SrLa2TiO6 [R-3] | SevenNet-0 (machine-learned potential) | lowest zone-center optical phonon frequency (negative if imaginary): 109.2 cm^-1
Cu2ZnSiS2Te2 [C2], -0.75% biaxial strain in the (001) plane | PET-MAD-S 1.6 (machine-learned potential) | lowest zone-center optical phonon frequency (negative if imaginary): 70.52 cm^-1
VZn2Ga [P4/mmm] | BLYP | lowest zone-center optical phonon frequency (negative if imaginary): 136.3 cm^-1
ZrV2C2 [Immm], on the lattice of TiV2C2 | hybrid DFT (HSE06) | lowest zone-center optical phonon frequency (negative if imaginary): 197.7 cm^-1
CdY4Se7 [Cm] | DFT-PBEsol | lowest zone-center optical phonon frequency (negative if imaginary): 43.84 cm^-1
SrAg5 [F-43m], at 1 GPa | DFT-PBEsol | lowest zone-center optical phonon frequency (negative if imaginary): 54.72 cm^-1
Cd4ZnSTe4 [R3m] | DFT (r2SCAN) | lowest zone-center optical phonon frequency (negative if imaginary): 21.93 cm^-1
Sr2Ni2Si5Ge [Amm2], pressure: 2 GPa | DFT (r2SCAN) | lowest zone-center optical phonon frequency (negative if imaginary): 111.7 cm^-1
NaO2F2 [C2/m] | AM05 | lowest zone-center optical phonon frequency (negative if imaginary): 39.05 cm^-1
Ti3Ge [Cmcm] | PET-OMat-S (machine-learned potential) | lowest zone-center optical phonon frequency (negative if imaginary): 132.0 cm^-1
Ta2GaB [P63/mmc] | DFT-PBEsol | lowest zone-center optical phonon frequency (negative if imaginary): 64.67 cm^-1 | basal-plane ρe-ph at room temperature: 15.75 μΩ·cm | phonon-induced electrical resistivity in the c direction at room temperature: 12.09 μΩ·cm | total EPC strength λ: 0.185 | electronic MFP λe (T = 300 K): 15.70 nm
TiRhCo2 [I4/mmm], pressure: 4.5 GPa | MACE-MPA-0 (machine-learned potential) | lowest zone-center optical phonon frequency (negative if imaginary): 144.4 cm^-1
ZrSnSe4 [C2/m], lattice fixed to that of ZrTiSe4 | r2SCAN+rVV10 | lowest zone-center optical phonon frequency (negative if imaginary): 40.98 cm^-1
Al3GaSb2Bi2 [Fmm2], -3% uniaxial strain along [010], other dimensions held | CAM-B3LYP+SOC | lowest zone-center optical phonon frequency (negative if imaginary): 63.77 cm^-1
GaAl4Sb5 [I-4m2] | MACE-MPA-0 (machine-learned potential) | lowest zone-center optical phonon frequency (negative if imaginary): 48.42 cm^-1
sodium oxide (Na2O) [P-3m1] | rev-vdW-DF2 | lowest zone-center optical phonon frequency (negative if imaginary): 221.7 cm^-1